Task: estimate the GGA-PBEsol result for tetragonal Ta$_3$W$_2$ (I4/mmm, #139).
Answer: magnetic moment per atom 0.0 μ_B/atom

Q: What does GGA-PBE give for trigonal TmAu$_3$In$_2$ (P-3m1, #164) (remark: 4f moments left out)?
A: The magnetic moment per atom is 0.0 μ_B/atom.

Task: estimate the r2SCAN meta-GGA result for RbLi2Br3 (Cmc21).
Answer: magnetic moment per atom 0.0 μ_B/atom

Task: estimate the r2SCAN meta-GGA result for tetragonal Cs$_5$Pt$_4$Tl (I4mm, #107).
Answer: magnetic moment per atom 0.0 μ_B/atom

Q: What does r2SCAN+U give for Sr4Fe4O11 (I4/mmm)?
A: The magnetic moment per atom is 0.0 μ_B/atom.

Q: What does r2SCAN+rVV10 give for orthorhombic K$_2$PtAs$_2$ (Cmcm, #63)?
A: The magnetic moment per atom is 0.0 μ_B/atom.

Q: What does r2SCAN+rVV10 give for cubic ordered Cs$_{0.5}$Rb$_{0.5}$Au (Fm-3m, #225)?
A: The magnetic moment per atom is 0.0 μ_B/atom.

Task: estimate the r2SCAN meta-GGA result for rhombohedral MgFe$_3$O$_6$ (R3, #146).
Answer: magnetic moment per atom 0.4 μ_B/atom

Q: What does r2SCAN+U give for monoclinic Ag$_3$Fe$_4$O$_8$ (C2/m, #12) (remark: the magnetic order is undecided)?
A: The magnetic moment per atom is 0.1 μ_B/atom.

Q: What does GGA-PBE give for hexagonal MgAu$_2$Ga (P6$_3$/mmc, #194)?
A: The magnetic moment per atom is 0.0 μ_B/atom.

Task: estimate the r2SCAN+rVV10 result for orthorhombic Rb$_2$Pt$_3$Te$_4$ (Fddd, #70).
Answer: magnetic moment per atom 0.0 μ_B/atom

Q: What does GGA-PBE give for Y2ScIn3 (P4/mmm)?
A: The magnetic moment per atom is 0.0 μ_B/atom.

Task: estimate the GGA-PBE result for cubic elemental tantalum (Im-3m, #229).
Answer: magnetic moment per atom 0.0 μ_B/atom

Task: estimate the r2SCAN meta-GGA result for MnRuRhGe (P4/nmm).
Answer: magnetic moment per atom 1.0 μ_B/atom

Task: estimate the r2SCAN+rVV10 result for tetragonal CsAu$_2$Hg$_2$ (I4/mmm, #139).
Answer: magnetic moment per atom 0.0 μ_B/atom

Q: What does r2SCAN meta-GGA give for NaZn4Sb2As (R-3m)?
A: The magnetic moment per atom is 0.0 μ_B/atom.